Relaxed structures from a DFT study of Al on Ge's site next to a vacancy of O in GeO2 (P42/mnm)

They can include metastable forms and reference structures, such as a clean host or a free molecule. Learned potentials proposed many of the starting structures, and made any amorphous part.

A periodic cell (AlGe47O95, charge +1), relaxed in HSE06:
143
Lattice="0 8.8155 8.5845 8.8155 0 -8.5845 0 8.8155 -8.5845" pbc="T T T"
O 7.462 7.467 -14.312
Ge 8.8 8.812 -14.313
O 7.975 9.675 -12.882
Ge 6.631 11.028 -12.885
O 7.454 7.482 -11.464
Ge 4.386 8.837 -11.459
O 5.753 10.165 -11.449
O 7.46 11.868 -11.433
O 7.914 5.309 -10.119
Ge 6.578 6.645 -10.04
O 5.261 7.963 -10.035
O 3.545 9.678 -9.989
O 7.961 9.655 -10.013
Ge 6.607 11.012 -10.017
O 5.235 12.355 -9.998
O 7.96 14.079 -9.997
Ge 8.675 4.548 -8.725
O 7.529 3.07 -8.574
O 5.793 5.739 -8.588
O 7.485 7.43 -8.588
O 3.077 7.463 -8.584
Ge 4.451 8.772 -8.604
O 5.76 10.146 -8.584
O 7.457 11.866 -8.584
Ge 8.813 13.226 -8.583
O 7.948 0.848 -7.153
O 5.274 3.559 -7.155
O 8.067 5.156 -7.16
O 3.57 5.263 -7.154
Ge 2.214 6.603 -7.156
Ge 6.619 6.604 -7.152
O 5.29 7.934 -7.152
O 0.872 7.981 -7.153
O 7.961 9.653 -7.154
Ge 6.62 11.009 -7.156
O 5.242 12.351 -7.153
O 7.958 14.081 -7.159
Ge 6.607 15.432 -7.154
Ge 6.621 2.222 -7.133
O 3.629 9.595 -7.149
Ge 2.39 10.833 -7.146
O 1.32 10.231 -5.773
O 2.992 11.903 -5.773
O 5.757 1.358 -5.719
O 3.06 3.057 -5.723
O 7.512 3.061 -5.733
Ge 4.414 4.403 -5.72
O 5.793 5.736 -5.724
O 1.354 5.763 -5.729
O 7.487 7.43 -5.724
O 3.076 7.46 -5.725
Ge 4.455 8.768 -5.688
O 5.764 10.148 -5.725
O 7.46 11.869 -5.729
Ge 4.412 13.238 -5.728
Ge 8.811 13.227 -5.744
O 5.757 14.577 -5.727
Al 8.697 4.526 -5.566
Ge 2.204 2.203 -4.293
O 5.268 3.556 -4.287
O 3.561 5.262 -4.293
Ge 2.209 6.614 -4.297
Ge 6.616 6.607 -4.262
O 5.273 7.95 -4.269
O 0.866 7.978 -4.306
O 3.547 9.676 -4.313
O 7.961 9.662 -4.293
Ge 6.61 11.014 -4.297
Ge 2.152 11.071 -4.29
O 0.832 12.391 -4.281
O 5.246 12.357 -4.306
O 3.548 14.064 -4.297
O 7.959 14.08 -4.317
Ge 2.195 15.408 -4.3
Ge 6.6 15.438 -4.301
O 5.251 16.787 -4.297
O 7.92 5.303 -4.193
Ge 0.006 4.402 -2.922
Ge 4.409 4.408 -2.856
O 1.349 5.756 -2.872
O 3.057 7.466 -2.862
Ge 0.004 8.815 -2.865
Ge 4.39 8.834 -2.855
O 1.35 10.165 -2.863
O 5.757 10.166 -2.862
O 3.058 11.873 -2.863
O 7.467 11.874 -2.872
Ge 4.408 13.219 -2.865
O 5.741 14.585 -2.879
O 3.058 16.285 -2.864
O 3.041 3.067 -2.848
O 5.732 5.771 -2.835
O 7.452 7.491 -2.835
Ge 0.001 13.222 -2.838
O 1.355 14.579 -2.849
Ge 2.183 2.225 -1.42
O 0.819 3.589 -1.427
O 3.539 5.25 -1.421
Ge 2.21 6.605 -1.432
Ge 6.606 6.617 -1.423
O 0.851 7.942 -1.432
O 5.25 7.973 -1.42
O 3.548 9.675 -1.422
O 7.974 9.684 -1.421
Ge 2.201 11.022 -1.429
Ge 6.619 11.013 -1.432
O 0.855 12.368 -1.417
O 5.281 12.372 -1.432
O 3.568 14.078 -1.429
Ge 2.211 15.432 -1.433
O 0.868 16.803 -1.414
Ge 4.415 4.426 0.009
O 1.338 5.694 0.011
O 5.756 5.761 0.005
O 3.034 7.448 0.007
O 7.462 7.467 0.005
Ge 0.009 8.814 -0.001
Ge 4.406 8.818 0.004
Ge 8.797 8.809 0.009
O 1.351 10.163 0.001
O 5.775 10.19 0.007
O 3.061 11.872 0.001
Ge 4.409 13.215 -0.001
O 1.357 14.581 0.001
O 1.319 1.42 0.056
O 2.988 3.089 0.056
O 3.56 5.275 1.431
O 0.848 7.949 1.43
O 5.258 7.965 1.429
O 3.554 9.669 1.428
Ge 2.204 11.019 1.431
O 0.852 12.371 1.426
Ge 2.185 6.603 1.451
O 1.347 5.711 2.851
O 3.05 7.466 2.866
Ge 0.005 8.809 2.864
Ge 4.405 8.818 2.859
O 1.35 10.163 2.861
O 0.851 7.955 4.298
O 3.543 9.68 4.289
O 0.857 12.367 4.268
Ge 0 8.815 5.729
O 1.34 10.182 5.736

A periodic cell (AlGe47O95, charge -1), relaxed in HSE06:
143
Lattice="0 8.8155 8.5845 8.8155 0 -8.5845 0 8.8155 -8.5845" pbc="T T T"
O 7.472 7.464 -14.306
O 7.965 5.258 -12.864
O 5.261 7.963 -12.871
O 7.954 9.664 -12.875
O 7.46 11.877 -11.454
Ge 8.811 13.228 -11.483
Ge 8.811 4.412 -11.409
O 7.474 7.457 -11.445
Ge 4.403 8.82 -11.44
O 5.756 10.169 -11.446
O 7.977 5.246 -9.966
Ge 6.636 6.588 -10.012
O 5.266 7.958 -10.025
O 3.553 9.67 -9.999
O 7.969 9.681 -10.024
Ge 6.613 11.022 -10.018
O 5.258 12.364 -10.012
O 7.965 14.074 -10.028
O 7.453 3.031 -8.568
Ge 4.405 4.413 -8.587
O 5.727 5.773 -8.599
O 3.063 7.453 -8.587
O 7.45 7.496 -8.599
Ge 4.428 8.796 -8.591
Ge 8.81 8.818 -8.587
O 5.77 10.16 -8.587
O 7.467 11.876 -8.587
O 5.76 14.567 -8.586
O 7.472 16.279 -8.586
O 7.939 0.834 -7.154
Ge 6.593 2.188 -7.154
O 5.25 3.555 -7.154
O 3.543 5.258 -7.154
O 7.877 5.347 -7.153
Ge 2.201 6.612 -7.154
Ge 6.59 6.634 -7.154
O 5.279 7.945 -7.154
O 0.861 7.962 -7.154
O 3.611 9.613 -7.154
O 7.965 9.68 -7.154
Al 2.348 10.876 -7.154
Ge 6.612 11.022 -7.154
O 5.262 12.363 -7.154
O 7.966 14.073 -7.154
Ge 6.613 15.426 -7.154
O 1.328 10.197 -5.758
O 3.027 11.895 -5.758
O 5.742 1.345 -5.72
O 7.453 3.032 -5.74
O 3.053 3.059 -5.717
Ge 4.405 4.413 -5.72
O 1.348 5.757 -5.72
O 5.727 5.773 -5.708
O 3.063 7.453 -5.72
O 7.45 7.496 -5.708
Ge 0.019 8.841 -5.726
Ge 4.428 8.796 -5.716
Ge 8.81 8.818 -5.72
O 5.77 10.16 -5.72
O 7.467 11.876 -5.72
Ge 4.382 13.205 -5.726
O 5.76 14.567 -5.722
O 3.551 0.857 -4.285
Ge 2.199 2.209 -4.276
Ge 6.611 2.203 -4.295
O 0.851 3.557 -4.277
O 5.258 3.553 -4.293
O 7.977 5.247 -4.34
O 3.542 5.255 -4.284
Ge 2.201 6.61 -4.289
Ge 6.635 6.588 -4.295
O 0.859 7.966 -4.296
O 5.265 7.958 -4.282
O 3.553 9.67 -4.308
O 7.969 9.681 -4.284
Ge 2.19 11.034 -4.334
Ge 6.613 11.022 -4.289
O 0.855 12.369 -4.31
O 5.258 12.364 -4.296
O 3.559 14.085 -4.291
Ge 6.614 15.425 -4.296
Ge 4.405 4.404 -2.858
O 5.766 5.749 -2.862
O 1.347 5.763 -2.853
O 3.055 7.467 -2.862
O 7.474 7.457 -2.862
Ge 0.004 8.818 -2.865
Ge 4.403 8.82 -2.867
O 1.352 10.167 -2.876
O 5.756 10.168 -2.862
O 3.057 11.871 -2.876
O 7.46 11.876 -2.853
Ge 4.405 13.219 -2.865
O 1.347 14.579 -2.87
O 5.767 14.565 -2.861
O 3.055 16.283 -2.861
O 3.057 3.056 -2.847
Ge 2.19 2.218 -1.389
O 0.855 3.553 -1.413
O 3.559 5.269 -1.432
Ge 2.206 6.613 -1.428
Ge 6.614 6.61 -1.427
O 0.856 7.966 -1.43
O 5.261 7.963 -1.437
O 3.551 9.672 -1.438
O 7.954 9.664 -1.432
Ge 2.199 11.024 -1.447
Ge 6.61 11.018 -1.428
O 0.851 12.372 -1.446
O 5.258 12.368 -1.43
O 3.542 14.07 -1.439
Ge 2.201 15.426 -1.433
O 0.859 16.781 -1.427
Ge 0.019 0.026 0.003
O 1.328 1.381 0.035
O 3.027 3.08 0.035
Ge 4.382 4.389 0.003
O 1.377 5.771 0.017
O 3.063 7.482 -0.003
Ge 4.407 8.817 -0.004
O 1.349 10.17 -0.006
O 5.741 10.16 -0.003
O 3.053 11.875 -0.006
Ge 0 13.223 -0.009
O 1.348 14.572 -0.003
Ge 0.039 4.369 0.119
O 3.574 5.285 1.431
Ge 2.22 6.631 1.431
O 0.854 7.973 1.431
O 5.26 7.963 1.431
O 3.551 9.673 1.431
Ge 2.202 11.021 1.431
O 0.853 12.37 1.431
Ge 0.037 4.371 2.744
O 1.376 5.77 2.845
O 3.063 7.482 2.865
Ge 4.407 8.816 2.865
O 1.349 10.17 2.867
Ge 0 13.223 2.871
Ge 2.205 6.613 4.29
O 0.856 7.966 4.292
Ge 0.004 8.818 5.727
O 1.352 10.166 5.738

A periodic cell (AlGe47O95, charge +1), relaxed in DD-r2SCAN (24.9% exact exchange):
143
Lattice="0 8.7384 8.5328 8.7384 0 -8.5328 0 8.7384 -8.5328" pbc="T T T"
O 7.399 7.404 -14.223
Ge 8.723 8.736 -14.224
O 7.902 9.594 -12.801
Ge 6.572 10.932 -12.804
O 7.391 7.42 -11.392
Ge 4.347 8.761 -11.386
O 5.7 10.074 -11.376
O 7.397 11.768 -11.361
O 7.843 5.265 -10.054
Ge 6.52 6.587 -9.977
O 5.216 7.892 -9.971
Ge 6.549 10.917 -9.953
O 3.51 9.598 -9.925
O 7.888 9.574 -9.95
O 5.191 12.244 -9.935
O 7.887 13.959 -9.934
Ge 8.599 4.508 -8.669
O 7.466 3.046 -8.517
O 5.739 5.687 -8.535
O 3.052 7.4 -8.529
O 7.42 7.369 -8.535
Ge 4.412 8.696 -8.548
O 5.707 10.056 -8.529
O 7.394 11.766 -8.529
Ge 8.735 13.111 -8.528
O 5.702 14.447 -8.525
O 7.399 16.143 -8.525
O 7.874 0.842 -7.107
Ge 6.561 2.201 -7.087
O 5.231 3.526 -7.109
O 7.986 5.122 -7.115
O 3.535 5.22 -7.108
Ge 2.194 6.546 -7.11
Ge 6.566 6.541 -7.105
O 0.867 7.91 -7.107
O 5.247 7.86 -7.107
O 3.594 9.513 -7.104
O 7.888 9.572 -7.108
Ge 2.365 10.742 -7.1
Ge 6.562 10.914 -7.11
O 5.198 12.241 -7.107
O 7.885 13.96 -7.113
Ge 6.549 15.297 -7.108
O 5.703 1.344 -5.681
O 3.035 3.034 -5.686
O 7.448 3.035 -5.697
Ge 4.375 4.365 -5.683
O 1.339 5.71 -5.691
O 5.738 5.685 -5.685
O 3.051 7.397 -5.687
O 7.422 7.369 -5.685
Ge 4.416 8.691 -5.653
O 1.305 10.139 -5.736
O 5.71 10.057 -5.687
O 2.968 11.802 -5.736
O 7.397 11.769 -5.691
Ge 4.372 13.123 -5.691
Ge 8.734 13.112 -5.706
O 5.703 14.447 -5.69
Al 8.622 4.486 -5.531
O 3.509 0.86 -4.266
Ge 2.184 2.185 -4.265
O 5.224 3.523 -4.258
O 3.526 5.219 -4.264
Ge 2.189 6.556 -4.268
O 0.861 7.906 -4.278
O 3.511 9.596 -4.286
O 7.888 9.581 -4.264
Ge 6.551 10.918 -4.268
Ge 2.136 10.971 -4.259
O 5.201 12.246 -4.278
O 3.514 13.944 -4.268
O 7.886 13.96 -4.287
Ge 2.176 15.274 -4.271
Ge 6.542 15.303 -4.272
O 5.208 16.638 -4.268
O 7.848 5.259 -4.163
Ge 6.556 6.551 -4.233
O 5.228 7.88 -4.24
O 0.829 12.279 -4.248
Ge 0.005 4.364 -2.901
O 1.334 5.704 -2.851
O 7.403 11.773 -2.851
O 5.688 14.455 -2.859
O 3.016 3.044 -2.829
Ge 4.369 4.369 -2.836
O 5.679 5.719 -2.815
O 3.033 7.404 -2.842
O 7.389 7.429 -2.815
Ge 0.004 8.738 -2.845
Ge 4.351 8.757 -2.834
O 1.336 10.073 -2.841
O 5.703 10.075 -2.842
O 3.035 11.771 -2.841
Ge 0.001 13.106 -2.818
Ge 4.369 13.104 -2.845
O 1.34 14.449 -2.828
O 3.033 16.146 -2.844
Ge 2.162 2.207 -1.409
O 0.814 3.555 -1.417
O 3.504 5.207 -1.409
Ge 2.19 6.548 -1.421
Ge 6.548 6.559 -1.411
O 0.845 7.87 -1.419
O 5.207 7.901 -1.409
O 3.515 9.593 -1.411
O 7.901 9.603 -1.409
Ge 2.181 10.926 -1.416
Ge 6.56 10.917 -1.421
O 0.85 12.258 -1.405
O 5.238 12.262 -1.419
O 3.534 13.958 -1.417
Ge 2.191 15.297 -1.421
O 0.863 16.655 -1.402
Ge 4.374 4.387 0.012
O 1.323 5.641 0.016
O 3.01 7.387 0.009
Ge 0.007 8.737 0.002
Ge 4.366 8.741 0.007
Ge 8.72 8.733 0.012
O 1.336 10.071 0.004
O 5.721 10.098 0.009
O 3.036 11.771 0.004
Ge 4.371 13.1 0.002
O 1.342 14.451 0.004
O 1.303 1.407 0.059
O 2.962 3.066 0.059
O 3.527 5.233 1.426
Ge 2.168 6.546 1.446
O 0.843 7.877 1.424
O 5.214 7.893 1.423
O 3.52 9.587 1.423
Ge 2.184 10.923 1.426
O 0.847 12.26 1.421
O 1.334 5.659 2.835
Ge 4.366 8.741 2.845
O 1.335 10.072 2.847
O 3.025 7.404 2.852
Ge 0.004 8.733 2.85
O 0.851 12.257 4.246
O 0.846 7.883 4.275
Ge 0 8.738 5.697
O 1.325 10.091 5.704

A periodic cell (AlGe47O95, charge -1), relaxed in DD-r2SCAN (24.9% exact exchange):
143
Lattice="0 8.7384 8.5328 8.7384 0 -8.5328 0 8.7384 -8.5328" pbc="T T T"
O 7.408 7.401 -14.219
O 7.892 5.216 -12.785
O 5.217 7.89 -12.793
O 7.88 9.583 -12.797
O 7.411 7.395 -11.375
Ge 4.365 8.743 -11.37
O 5.702 10.077 -11.376
O 7.397 11.776 -11.385
Ge 8.732 13.113 -11.417
Ge 8.732 4.375 -11.336
O 5.222 7.886 -9.963
O 7.895 9.599 -9.962
Ge 6.555 10.926 -9.957
O 5.214 12.255 -9.951
O 7.892 13.954 -9.968
O 7.904 5.203 -9.904
Ge 6.577 6.53 -9.95
O 3.519 9.588 -9.939
O 7.39 3.01 -8.516
Ge 4.365 4.374 -8.535
O 5.675 5.72 -8.545
O 3.038 7.391 -8.535
O 7.388 7.433 -8.545
Ge 4.387 8.72 -8.538
Ge 8.733 8.742 -8.535
O 5.717 10.07 -8.535
O 7.403 11.775 -8.535
O 5.706 14.438 -8.534
O 7.408 16.14 -8.534
O 7.865 0.829 -7.11
Ge 6.535 2.17 -7.11
O 5.206 3.52 -7.11
O 3.508 5.215 -7.11
O 7.809 5.298 -7.11
Ge 2.181 6.554 -7.11
Ge 6.533 6.575 -7.11
O 0.854 7.889 -7.11
O 5.234 7.873 -7.11
O 3.574 9.533 -7.11
O 7.893 9.599 -7.11
Al 2.318 10.79 -7.11
Ge 6.553 10.927 -7.11
O 5.219 12.254 -7.11
O 7.892 13.953 -7.11
Ge 6.555 15.291 -7.11
O 5.689 1.332 -5.684
O 3.028 3.035 -5.682
O 7.39 3.01 -5.704
Ge 4.365 4.374 -5.685
O 1.332 5.704 -5.685
O 5.675 5.72 -5.675
O 3.038 7.391 -5.685
O 7.388 7.433 -5.675
Ge 4.387 8.72 -5.682
Ge 8.733 8.742 -5.685
Ge 0.015 8.762 -5.691
O 1.312 10.104 -5.719
O 5.717 10.07 -5.685
O 3.004 11.795 -5.719
O 7.403 11.775 -5.685
Ge 4.345 13.092 -5.691
O 5.706 14.438 -5.686
O 3.517 0.852 -4.258
Ge 6.552 2.185 -4.269
O 5.213 3.519 -4.266
O 3.508 5.212 -4.258
O 7.904 5.204 -4.316
Ge 6.577 6.53 -4.27
Ge 2.181 6.553 -4.263
O 0.853 7.893 -4.269
O 5.222 7.886 -4.257
O 3.519 9.589 -4.281
O 7.896 9.599 -4.258
Ge 2.171 10.936 -4.307
Ge 6.555 10.926 -4.263
O 0.849 12.258 -4.286
O 5.214 12.255 -4.269
O 3.525 13.965 -4.264
Ge 6.555 15.29 -4.268
Ge 2.179 2.19 -4.25
O 0.845 3.524 -4.249
Ge 4.365 8.743 -2.85
O 1.337 10.075 -2.858
O 3.032 11.771 -2.858
O 1.332 14.449 -2.852
O 3.032 3.032 -2.829
Ge 4.366 4.366 -2.84
O 1.332 5.711 -2.835
O 5.712 5.697 -2.845
O 3.03 7.405 -2.844
O 7.41 7.395 -2.845
Ge 0.003 8.741 -2.847
O 5.702 10.077 -2.844
O 7.397 11.776 -2.835
Ge 4.366 13.104 -2.847
O 5.712 14.435 -2.842
O 3.03 16.143 -2.844
Ge 2.172 2.197 -1.38
O 0.849 3.52 -1.402
O 3.525 5.227 -1.423
Ge 2.184 6.555 -1.419
Ge 6.555 6.552 -1.419
O 0.85 7.894 -1.421
O 5.217 7.89 -1.427
O 3.517 9.591 -1.429
O 7.88 9.583 -1.423
Ge 2.179 10.929 -1.438
Ge 6.552 10.923 -1.419
O 0.845 12.262 -1.438
O 5.213 12.257 -1.421
O 3.508 13.95 -1.43
Ge 2.181 15.291 -1.424
O 0.853 16.631 -1.418
Ge 0.015 0.024 0.004
O 1.312 1.365 0.032
O 3.004 3.057 0.032
Ge 4.345 4.354 0.004
O 1.359 5.718 0.017
O 3.038 7.419 -0.003
Ge 4.367 8.74 -0.003
O 1.334 10.079 -0.005
O 5.689 10.07 -0.003
O 3.028 11.774 -0.005
Ge -0.001 13.108 -0.01
O 1.332 14.443 -0.002
Ge 0.045 4.324 0.127
O 3.54 5.242 1.423
Ge 2.199 6.572 1.423
O 0.849 7.902 1.423
O 5.216 7.891 1.423
O 3.517 9.591 1.423
Ge 2.182 10.926 1.423
O 0.847 12.26 1.423
Ge 0.044 4.325 2.719
O 1.359 5.717 2.828
O 3.037 7.419 2.848
Ge 4.367 8.74 2.849
O 1.334 10.079 2.851
Ge -0.001 13.108 2.855
Ge 2.184 6.555 4.264
O 0.85 7.894 4.267
Ge 0.003 8.741 5.693
O 1.337 10.075 5.704
